HfFe6Ge6-type LuMn6Sn6, ferromagnetic configuration by DFT-LDA (remark: doubtful: it includes the strain energy of another functional's geometry) → enthalpy of formation -0.05 eV/atom
PtCuAl2 (space group No. 10) by r²SCAN → D(E) averaged from about 0.2 eV below to about 0.2 eV above EF 0.301 states/eV per atom, mean Fermi speed 7.875 10⁵ m/s